- monoclinic ordered V₅In₀.₅Ga₀.₅ (C2/m): r2SCAN V/N 14 Å3/atom
- HgP2 (Pna21), +0.75% uniaxial strain along [001]: PET-OMat-S (machine-learned potential) V/N 24 Å3/atom
- trigonal SnGeSiO₆ (P312), biaxial ε∥ = -4.5%, (0001) plane: DD-r2SCANH theoretical band-gap energy 6.5 eV
- tetragonal Au₂Cu₃ (I4/mmm), at a pressure of 12 GPa: PBEsol lowest zone-centre optic mode frequency (negative when imaginary) 95.00 cm^-1
- LuScInF7 (Amm2): SevenNet-0 (machine-learned potential) largest normal-mode wavenumber at the simulation cell's Brillouin-zone center 483.0 cm^-1
- orthorhombic Ti₂V (Cmcm): r2SCAN N(E) within ~0.2 eV of EF 1.213 states/eV per atom
- WCoGe (P63mc): PBEsol lowest zone-centre optic mode frequency (negative when imaginary) 118.5 cm^-1
- half-Heusler VNiSb, at a pressure of 2.5 GPa: PBEsol N(E) within ~0.2 eV of EF 0.996 states/eV per atom, average Fermi velocity 1.173 10⁵ m/s, spin polarization P close to the Fermi level 85.38 %, maximum site-projected spin moment 1.716 μB